[r²SCAN0] Ga1 N2 Sc1 (Cm), Ga-site Al (AlGa) (site 2 of 2), 1/8 substitution: calculated largest Eg near the Fermi energy = 4.098 eV, calculated energy gap between occupied and unoccupied states = 4.098 eV
[DFT-HSE06] F7 Na2 Ni1 V1 (Imma) (remark: not the ground state): calculated largest Eg near the Fermi energy = 3.480 eV, calculated energy gap between occupied and unoccupied states = 3.480 eV, max. atomic spin moment ms = 1.799 μ_B
[DFT-HSE06] Sc3In3Ga2N8 (C2/m): calculated largest Eg near the Fermi energy = 2.465 eV, calculated energy gap between occupied and unoccupied states = 2.465 eV
[DFT-r2SCAN] Mg3 S7 Se1 Zn5 (P3m1), neutral Zn vacancy (VZn) (site 1 of 5), calculated in a cell of 48 atoms (remark: doubtful: the moment doesn't fit the electron count, so bands are partly filled on this k-mesh): calculated largest Eg near the Fermi energy = 2.151 eV, calculated energy gap between occupied and unoccupied states = 0.000 eV
[DFT-r2SCAN] Ba1 Cu1 P3 Si2 (P2_1/m): calculated largest Eg near the Fermi energy = 0.763 eV, calculated energy gap between occupied and unoccupied states = 0.763 eV
[DFT (LDA)] Ag3 Hf1 Na1 S4 (P-43m), neutral Hf vacancy (VHf), calculated in a cell of 36 atoms: calculated largest Eg near the Fermi energy = 1.123 eV, calculated energy gap between occupied and unoccupied states = 0.000 eV
[optB88-vdW] NiO2, S substituting for O in a sheet, 1 in 24: calculated largest Eg near the Fermi energy = 1.320 eV, calculated energy gap between occupied and unoccupied states = 1.320 eV
[LC-ωPBE] orthorhombic perovskite potassium niobium oxide, Nb-site Ge (GeNb), 1/8 substitution (remark: doubtful: the run may have ended in a false, metastable or unconverged electronic or spin state): calculated largest Eg near the Fermi energy = 4.308 eV, calculated energy gap between occupied and unoccupied states = 0.000 eV